[r2SCAN+rVV10 on rescaled rev-vdW-DF2 geometries] Al/Co-terminated CoAl(110) with one outermost Al atom replaced by In (remark: the same calculation in rev-vdW-DF2 missed its lab check on pure metals; the slab may have a lower magnetic state): substitution energy of In for Al (In referenced to gas-phase InH3 minus 3/2 H2, Al to solid Al) = -1.57 eV, E_seg (vs. equivalent site 4.1 Å deep, negative when this site is preferred) = -1.83 eV
[rev-vdW-DF2] Ti(CH3)(NH3)Cl3* dissociation to Ti(CH3)(NH2)Cl3* + H* on the TiN(100) surface exposing both N and Ti (remark: this method puts whole depositions too far uphill): ΔE_rxn (species adsorbed separately) = 0.57 eV
[DFT (r2SCAN)] interstitial Cl in amorphous In-Zn oxide (In:Zn = 1:5), at a site where it rests at charge -1 as a chloride ion, with Cl bonded to Zn at 2.29 Å, In at 2.73 Å, Fermi level at the conduction band minimum, against ½Cl2 (remark: a learned potential made the glass; not checked against measurements; one site in one model; includes a lasting rearrangement of the glass): formation energy of the defect in the -1 charge state = -1.39 eV
[PBE0-D3(BJ) on r2SCAN+rVV10 geometries] hydrogenated a-Si containing 10 atomic percent hydrogen (represented by H12Si108), one triplet O2 molecule, lowest-energy interstitial site of one cell, centre 2.8 Å from the nearest pristine host atom, shortest contact with the host O···Si 2.49 Å (remark: not checked against measurements; a learned potential made the glass; the search can miss sites where the gas takes an electron or reacts; for the intact gas, which may also react with the glass; the gas is partly an ion, which semilocal DFT favours; some of the gas's spin passes to the glass): energy of solution from the gas phase (negative if energetically favourable) = 0.42 eV